Calculated properties

LDA gives Sc$_3$CuS$_3$TeSe (space group P$\bar{6}$) (remark: doubtful: it includes the strain energy of another functional's geometry) an energy of mixing from Sc3CuS3Se2 and Sc3CuS3Te2 in the P-62m structure of -3.866 meV/atom. PET-OMat-S (machine-learned potential) predicts that a neutral As-on-P antisite defect (AsP) in ordered InP$_{0.5}$As$_{0.5}$ (space group P$\bar{4}$m2) (32-atom cell, chemical potentials of the pure elements) has a formation energy of -0.02 eV.